DFT results

At the LAK on r²SCAN geometries level, a Zn atom (bonded to 3 O and 1 H; to 4 O without the defect; 1.72 Å from the defect) at an O vacancy holding one H (charge +1; as H on metal; the missing O was bonded to 1 Ga and 3 Zn; nearest metals Ga at 1.7 Å, Zn at 2.0 Å, Zn at 2.3 Å, Zn at 2.4 Å and Zn at 3.4 Å) in Ga-Zn-O in the amorphous phase (Ga:Zn at. ratio 1:5) (remark: such values missed their lab check; a learned potential made the glass) shows a quadrupole coupling C_Q of ⁶⁷Zn of -17.5 MHz.
According to HSE06 on r²SCAN geometries, a Zn atom (bonded to 4 O; 3.46 Å from the defect) at interstitial H (charge +1; as a hydroxyl; nearest metals Zn at 2.2 Å, Zn at 2.4 Å, Zn at 2.4 Å, Zn at 2.5 Å and Zn at 3.2 Å) in amorphous In-Ga-Zn-O (In:Ga:Zn = 2:1:3) (remark: such values missed their lab check; a learned potential made the glass; includes a lasting rearrangement of the glass) has a quadrupole coupling C_Q of ⁶⁷Zn of -14.8 MHz.
At the LAK on r²SCAN geometries level, a Zn atom (bonded to 4 O; 3.99 Å from the defect) at interstitial H (charge -1; as H on metal; nearest metals Zn at 1.6 Å, Ga at 1.8 Å, In at 3.1 Å, In at 3.3 Å and In at 3.3 Å) in amorphous In-Ga-Zn-O (In:Ga:Zn = 3:1:1) (remark: such values missed their lab check; a learned potential made the glass; usually not the lowest form at this charge) shows a quadrupole coupling C_Q of ⁶⁷Zn of 23.5 MHz.
According to HSE06 on r²SCAN geometries, a Zn atom (neighbours O at 1.94, 1.97, 2.01 and 2.17 Å; H at 1.85 Å; nearest metal Zn at 2.91 Å; 1.85 Å from the defect) at an O vacancy with one H 2.6 Å away (charge -1; as H on metal; the missing O was bonded to 1 In, 1 Ga and 2 Zn; the metals nearest to the vacant site are Ga at 1.6 Å, In at 1.7 Å, Zn at 2.2 Å, Zn at 2.3 Å and Zn at 3.6 Å) in amorphous In-Ga-Zn-O (In:Ga:Zn = 2:1:1) (remark: such values missed their lab check; a learned potential made the glass; metals trap two of the electrons, and in HSE06 such forms are almost never as stable as charge +1) has a quadrupole coupling C_Q of ⁶⁷Zn of 20.9 MHz and a field-gradient asymmetry η of 0.81.
At the HSE06 on r²SCAN geometries level, a Zn atom (bonded to 5 O; 2.57 Å from the defect) at an O vacancy holding two H (charge +2; as one H on metal and a hydroxyl; the missing O was bonded to 2 Ga and 1 Zn; nearest metals Ga at 1.5 Å, Zn at 2.4 Å, Ga at 2.5 Å, Zn at 3.1 Å and Zn at 3.3 Å) in amorphous Ga-Zn oxide (Ga:Zn = 1:1) (remark: such values missed their lab check; a learned potential made the glass) shows a quadrupole coupling C_Q of ⁶⁷Zn of 18.1 MHz.
At the HSE06 on r²SCAN geometries level, a Zn atom (bonded to 5 O at 1.98 to 2.21 Å) in In-Zn-O in the amorphous phase (In:Zn at. ratio 1:2) (defect-free quenched configuration #6) (remark: such values missed their lab check; a learned potential made the glass) shows a quadrupole coupling C_Q of ⁶⁷Zn of 12.5 MHz.
At the HSE06 on r²SCAN geometries level, a Zn atom (bonded to 4 O; 3.13 Å from the defect) at an O vacancy holding two H (charge +2; as one H on metal and a hydroxyl; the missing O was bonded to 2 Ga and 1 Zn; nearest metals Ga at 1.8 Å, Ga at 1.9 Å, Zn at 3.2 Å, Ga at 3.4 Å and Ga at 3.5 Å) in amorphous Ga-Zn oxide (Ga:Zn = 2:1) (remark: such values missed their lab check; a learned potential made the glass) shows a quadrupole coupling C_Q of ⁶⁷Zn of -13.9 MHz.
According to LAK on r²SCAN geometries, a Zn atom (bonded to 4 O; 3.23 Å from the defect) at interstitial H (charge -1; as H on metal; nearest metals Zn at 1.6 Å, Zn at 1.7 Å, Zn at 2.8 Å, Zn at 2.8 Å and Ga at 2.9 Å) in amorphous In-Ga-Zn-O (In:Ga:Zn = 1:3:6) (remark: such values missed their lab check; a learned potential made the glass; usually not the lowest form at this charge; includes a lasting rearrangement of the glass) has a quadrupole coupling C_Q of ⁶⁷Zn of 33.8 MHz.
At the LAK on r²SCAN geometries level, a Zn atom (bonded to 4 O; 2.67 Å from the defect) at interstitial H (charge -1; as H on metal; nearest metals Zn at 1.6 Å, Ga at 1.9 Å, Ga at 2.7 Å, Zn at 2.7 Å and Zn at 3.6 Å) in amorphous In-Ga-Zn-O (In:Ga:Zn = 1:3:2) (remark: such values missed their lab check; a learned potential made the glass; usually not the lowest form at this charge; the sign means little, as η is near 1) shows a quadrupole coupling C_Q of ⁶⁷Zn of -17.8 MHz.
According to r²SCAN, a Zn atom (bonded to 3 O and 1 H; to 4 O without the defect; 1.84 Å from the defect) at an O vacancy with one H 3.0 Å away (charge -1; as H on metal; the missing O was bonded to 1 Ga and 2 Zn; the metals nearest to the vacant site are Ga at 1.6 Å, Zn at 1.7 Å, Zn at 2.0 Å, Zn at 3.0 Å and Zn at 3.2 Å) in amorphous In-Ga-Zn-O (In:Ga:Zn = 5:1:3) (remark: such values missed their lab check; a learned potential made the glass; it may ionize in a larger cell; metals trap two of the electrons, and in HSE06 such forms are almost never as stable as charge +1) has a quadrupole coupling C_Q of ⁶⁷Zn of 32.7 MHz and a field-gradient asymmetry η of 0.34.
According to LAK on r²SCAN geometries, a Zn atom (bonded to 4 O; 3.90 Å from the defect) (the higher in coupling of 2 such) at an O vacancy holding one H (charge -1; as H on metal; the missing O was bonded to 2 In, 1 Ga and 1 Zn; nearest metals In at 1.8 Å, Zn at 1.9 Å, Ga at 2.3 Å, In at 2.6 Å and Zn at 3.0 Å) in a-InGaZnO4 (remark: such values missed their lab check; a learned potential made the glass; it may ionize in a larger cell; metals trap two of the electrons, and in HSE06 such forms are almost never as stable as charge +1) has a quadrupole coupling C_Q of ⁶⁷Zn of 23.5 MHz.
At the HSE06 on r²SCAN geometries level, a Zn atom (neighbours O at 1.87, 1.96, 2.05 and 2.07 Å; nearest metal Ga at 2.89 Å; 2.5 Å from the defect) at interstitial H (charge +1; as a hydroxyl; nearest metals Zn at 2.5 Å, Zn at 2.5 Å, Zn at 2.5 Å, Zn at 2.8 Å and Zn at 2.8 Å) in Ga-Zn-O in the amorphous phase (Ga:Zn at. ratio 1:2) (remark: such values missed their lab check; a learned potential made the glass) shows a quadrupole coupling C_Q of ⁶⁷Zn of -30.3 MHz and a field-gradient asymmetry η of 0.03.
According to r²SCAN, a Zn atom (bonded to 5 O; 2.79 Å from the defect) at interstitial H (charge -1; as a hydroxyl; nearest metals In at 2.4 Å, In at 2.7 Å, In at 2.7 Å, In at 2.8 Å and Zn at 2.8 Å) in In-Zn-O in the amorphous phase (In:Zn at. ratio 2:1) (remark: such values missed their lab check; a learned potential made the glass; the structure isn't a minimum in HSE06; it may ionize in a larger cell; metals trap two of the electrons, and in HSE06 such forms are almost never as stable as charge +1) has a quadrupole coupling C_Q of ⁶⁷Zn of 12.5 MHz and a field-gradient asymmetry η of 0.55.
At the r²SCAN level, a Zn atom (with a share of the trapped electrons; neighbours O at 1.98, 2.08 and 2.16 Å; nearest metal Zn at 2.58 Å; 1.58 Å from the defect) at an O vacancy with one H 2.2 Å away (charge -1; as H on metal; the missing O was bonded to 4 Zn; the metals nearest to the vacant site are Zn at 1.6 Å, Zn at 1.6 Å, Zn at 1.9 Å, Zn at 2.3 Å and Zn at 3.4 Å) in In-Zn-O in the amorphous phase (In:Zn at. ratio 1:5) (remark: such values missed their lab check; a learned potential made the glass; it may ionize in a larger cell; metals trap two of the electrons, and in HSE06 such forms are almost never as stable as charge +1) shows a quadrupole coupling C_Q of ⁶⁷Zn of -17.7 MHz and a field-gradient asymmetry η of 0.45.
At the r²SCAN level, a Zn atom (bonded to 4 O and 1 H; to 5 O without the defect; 1.80 Å from the defect) at an O vacancy holding one H (charge -1; as H on metal; the missing O was bonded to 1 In and 3 Zn; nearest metals Zn at 1.9 Å, Zn at 2.1 Å, Zn at 2.1 Å, In at 2.2 Å and Zn at 3.1 Å) in In-Zn-O in the amorphous phase (In:Zn at. ratio 1:3) (remark: such values missed their lab check; a learned potential made the glass; it may ionize in a larger cell; metals trap two of the electrons, and in HSE06 such forms are almost never as stable as charge +1) shows a quadrupole coupling C_Q of ⁶⁷Zn of -12.1 MHz and a field-gradient asymmetry η of 0.81.
At the HSE06 on r²SCAN geometries level, a Zn atom (neighbours O at 1.91, 1.95, 1.99 and 2.03 Å; nearest metal Ga at 2.83 Å; 2.49 Å from the defect) at an O vacancy (charge +2; the missing O was bonded to 2 Ga and 1 Zn; nearest metals Ga at 2.0 Å, Ga at 2.1 Å, Zn at 2.5 Å, Ga at 3.6 Å and Zn at 3.7 Å) in Ga-Zn-O in the amorphous phase (Ga:Zn at. ratio 5:1) (remark: such values missed their lab check; a learned potential made the glass) shows a quadrupole coupling C_Q of ⁶⁷Zn of 17.8 MHz and a field-gradient asymmetry η of 0.47.
According to HSE06 on r²SCAN geometries, a Zn atom (bonded to 4 O at 1.93 to 1.97 Å) in amorphous In-Ga-Zn-O (In:Ga:Zn = 1:1:4) (defect-free quenched configuration #6) (remark: such values missed their lab check; a learned potential made the glass) has a quadrupole coupling C_Q of ⁶⁷Zn of 6.7 MHz.
At the r²SCAN level, a Zn atom (neighbours O at 1.92, 1.92, 2.03 and 2.23 Å; nearest metal In at 3.08 Å; 2.61 Å from the defect) at an O vacancy (charge +2; the missing O was bonded to 1 In, 1 Ga and 2 Zn; nearest metals In at 2.2 Å, Zn at 2.3 Å, Ga at 2.5 Å, Zn at 2.6 Å and In at 3.6 Å) in amorphous In-Ga-Zn-O (In:Ga:Zn = 3:2:1) (remark: such values missed their lab check; a learned potential made the glass; includes a lasting rearrangement of the glass) shows a quadrupole coupling C_Q of ⁶⁷Zn of 43.0 MHz and a field-gradient asymmetry η of 0.71.
According to LAK on r²SCAN geometries, a Zn atom (bonded to 4 O; 3.22 Å from the defect) at interstitial H (charge -1; as a hydroxyl; nearest metals Zn at 2.3 Å, In at 2.5 Å, Zn at 2.5 Å, Zn at 2.7 Å and In at 3.0 Å) in amorphous In-Zn oxide (In:Zn = 1:1) (remark: such values missed their lab check; a learned potential made the glass; it may ionize in a larger cell; metals trap two of the electrons, and in HSE06 such forms are almost never as stable as charge +1; includes a lasting rearrangement of the glass) has a quadrupole coupling C_Q of ⁶⁷Zn of 14.3 MHz.
At the r²SCAN level, a Zn atom (bonded to 5 O at 1.99 to 2.27 Å) (the higher in coupling of 2 such) in amorphous In-Ga-Zn oxide (In:Ga:Zn = 5:1:6) (defect-free, quenched sample 6) (remark: such values missed their lab check; a learned potential made the glass) shows a quadrupole coupling C_Q of ⁶⁷Zn of 14.0 MHz and a field-gradient asymmetry η of 0.26.
At the r²SCAN level, a Zn atom (bonded to 4 O; 3.89 Å from the defect) at an O vacancy (charge +2; the missing O was bonded to 1 In and 2 Ga; nearest metals Ga at 2.6 Å, In at 2.6 Å, Ga at 2.8 Å, Ga at 3.0 Å and Ga at 3.2 Å) in amorphous In-Ga-Zn oxide (In:Ga:Zn = 1:4:1) (remark: such values missed their lab check; a learned potential made the glass) shows a quadrupole coupling C_Q of ⁶⁷Zn of 29.3 MHz and a field-gradient asymmetry η of 0.42.
At the r²SCAN level, a Zn atom (bonded to 4 O; 3.19 Å from the defect) at an O vacancy (charge +2; the missing O was bonded to 2 In, 1 Ga and 1 Zn; nearest metals In at 2.0 Å, Ga at 2.1 Å, In at 2.6 Å, Zn at 2.8 Å and Zn at 3.2 Å) in amorphous In-Ga-Zn-O (In:Ga:Zn = 3:1:2) (remark: such values missed their lab check; a learned potential made the glass; includes a lasting rearrangement of the glass) shows a quadrupole coupling C_Q of ⁶⁷Zn of -11.5 MHz and a field-gradient asymmetry η of 0.73.
At the r²SCAN level, a Zn atom (bonded to 4 O at 1.89 to 2.09 Å) in amorphous In-Ga-Zn-O (In:Ga:Zn = 1:1:2) (defect-free quenched configuration #7) (remark: such values missed their lab check; a learned potential made the glass) shows a quadrupole coupling C_Q of ⁶⁷Zn of 30.3 MHz and a field-gradient asymmetry η of 0.22.
According to LAK on r²SCAN geometries, a Zn atom (bonded to 4 O; 1.90 Å from the defect) at an O vacancy holding one H (charge +1; as H on metal; the missing O was bonded to 1 In and 2 Zn; nearest metals Zn at 1.9 Å, In at 1.9 Å, Zn at 1.9 Å, Ga at 3.5 Å and Ga at 3.7 Å) in amorphous In-Ga-Zn-O (In:Ga:Zn = 1:2:1) (remark: such values missed their lab check; a learned potential made the glass; includes a lasting rearrangement of the glass) has a quadrupole coupling C_Q of ⁶⁷Zn of -26.7 MHz.